Simulation summary

| formula | symmetry | functional | a-axis lattice constant [Å] | length of lattice vector c [Å] | ρ_calc [g/cm3] | mean NN distance [Å] |
|---|---|---|---|---|---|---|
| YRuRh2C | P4/mmm, tetragonal | r2SCAN | 4.161 | 4.113 | 9.508 | 2.240 |
| TiWN | P31m, trigonal | r2SCAN | 5.113 | 4.784 | 11.30 | 2.070 |